{"formula": "tetragonal lead titanium oxide", "sg": "P4mm", "xc": "SCAN", "theoretical electronic band gap [eV]": 2.33}
{"formula": "Rb4CuPBr3", "sg": "P-6m2", "case": "external pressure of 2 GPa", "xc": "PBE", "theoretical electronic band gap [eV]": 0.00}
{"formula": "Ge2Si", "sg": "I-4m2", "case": "+1% (110) biaxial strain", "xc": "PBE0@PBE", "theoretical electronic band gap [eV]": 1.50}
{"formula": "Ge2As2Te5", "sg": "P-3m1", "case": "-1.2% (0001) biaxial strain", "xc": "HSE03", "theoretical electronic band gap [eV]": 0.51}